* low-density amorphous InGaZnO4 (4.75 g/cm³), O atom (bonded to 2 In, 1 Ga and 1 Zn; 3.20 Å from the defect) at an O vacancy (charge +2; the missing O was bonded to 2 In and 1 Ga; nearest metals Ga at 1.7 Å, In at 2.5 Å, In at 2.7 Å, Zn at 3.1 Å and In at 3.4 Å): DFT-r2SCAN (remark: such values missed their lab check; a learned potential made the glass) quadrupole coupling C_Q of ¹⁷O -2.06 MHz, field-gradient asymmetry η 0.58
* amorphous multicomponent oxide with In, Ga and Zn cations in a mole ratio of 2:1:1, In atom (neighbours O at 2.07, 2.07, 2.07 and 2.12 Å; nearest metal Ga at 3.06 Å; 2.43 Å from the defect) at an O vacancy (charge +1; the missing O was bonded to 3 In and 1 Zn; nearest metals Zn at 1.9 Å, In at 2.0 Å, In at 2.4 Å, In at 2.7 Å and Zn at 3.5 Å): DFT-r2SCAN (remark: not checked against measurements; a learned potential made the glass; this method's Ga and In couplings were 30 to 70% too small in two measured radicals; the isotropic part lacks core polarization; this form is never the stable one in HSE06) isotropic ¹¹⁵In hyperfine coupling 105 MHz, principal ¹¹⁵In hyperfine value (smallest in size) 88.0 MHz, principal ¹¹⁵In hyperfine value (middle in size) 91.0 MHz, principal ¹¹⁵In hyperfine value (largest in size) 134 MHz
* the reaction CH2NH* → CHNH* + H* on Ni(111): rev-vdW-DF2 (remark: this method missed its lab check) activation barrier from the adsorbed reactant 0.27 eV, energy of the transition state relative to the gas-phase reactant -1.08 eV
* clean W(100), one impact of a neutral 15 eV He atom, normally incident, aimed 0.55 Å from a top-layer W atom and 1.49 Å from one 1.5 Å deep, substrate temperature 0 K, depths relative to the highest substrate atom, negative above it: r2SCAN molecular dynamics (remark: one trajectory, not a mean) kinetic energy of the projectile (at 0.5 fs) 14.97 eV, kinetic energy of the projectile (at 2.9 fs) 14.91 eV, kinetic energy of the projectile (at 5.3 fs) 14.75 eV, kinetic energy of the projectile (at 7.8 fs) 13.71 eV, kinetic energy of the projectile (at 11 fs) 2.98 eV, kinetic energy of the projectile (at 11.5 fs) 4.32 eV
* elementary step CH2N* → HCN* + H* at the Al/Sc-terminated (111) surface of Al3Sc: harmonic transition-state theory on r2SCAN+rVV10//rev-vdW-DF2 (remark: the same calculation in rev-vdW-DF2 missed its lab check on barriers) log10 of the forward rate constant in s⁻¹ (200 °C) 3.5, log10 of the forward rate constant in s⁻¹ (300 °C) 5.1, log10 of the forward rate constant in s⁻¹ (400 °C) 6.2, log10 of the backward rate constant in s⁻¹ (300 °C, per site at unit coverages) 5.2
* pristine GaAs(110), N atom (in C6H18HfN3; bonded to 2 C and Hf, and to Ga of the surface) of the adsorbed product of the step Hf(NMe2)4 → Hf(NMe2)3* + NMe2*, 0.74 nm⁻² coverage: PBEsol ΔSCF on r2SCAN+rVV10 geometries (remark: not checked against measurements; the product may have lower forms) core-level N 1s binding-energy shift (relative to N bonded to 2 C and Hf in gaseous Hf(NMe2)4) 0.83 eV
* amorphous In-Ga oxide (In:Ga = 1:2), O atom (bonded to 1 In and 2 Ga; 3.59 Å from the defect) at interstitial H (charge +1; as a hydroxyl; nearest metals Ga at 2.4 Å, Ga at 2.4 Å, Ga at 2.7 Å, Ga at 2.8 Å and Ga at 3.0 Å): LAK on r2SCAN geometries (remark: such values missed their lab check; a learned potential made the glass; includes a lasting rearrangement of the glass) quadrupole coupling C_Q of ¹⁷O 4.34 MHz
* S substituting for Sc at the coincidence interface of Al3Sc(111) with Ta-terminated WC-type TaN(0001), interfacial solute density of one atom per 0.87 nm², 1:4 surface cells in coincidence at 0°, TaN side strained by -1.6% and -1.6%: DFT-PBEsol (remark: not checked against measurements; an idealized interface, with no sites tried inside the TaN) segregation energy from a substitutional site in bulk Al3Sc (negative if bound) (most stable site) -1.56 eV